compound; symmetry; method; result
Mo2SeS3; P3m1; GLLB-SC; m_e* 0.63 m_0
GeCSi2O8; C2; MACE-MPA-0 (machine-learned potential); mean atomic volume 12.5 Å³/atom